Computed values

amorphous B0.44C0.56:H (25 at.% H, ρ = 2.004 g/cm³) | r2SCAN+rVV10 (remark: a learned potential made the glass) | E-modulus 186.977 GPa | mean coordination number 3.913 | average bond distance 1.604 Å | formation energy per atom (E_form) 0.226 eV atom⁻¹ | hydrostatic pressure P 2.798 GPa